Simulation summary

According to rVV10, 1T-tantalum disulfide (under uniaxial strain of +3.6% in the [11-20] direction, other dimensions fixed) has an electronic density of states near the Fermi level (within about 0.2 eV) of 0.598 states/eV per atom, a Fermi velocity averaged over the Fermi surface of 4.636 10⁵ m/s, a strain energy per atom of 11.69 meV per atom and a σ (uniaxial, tension positive) of 4.968 GPa.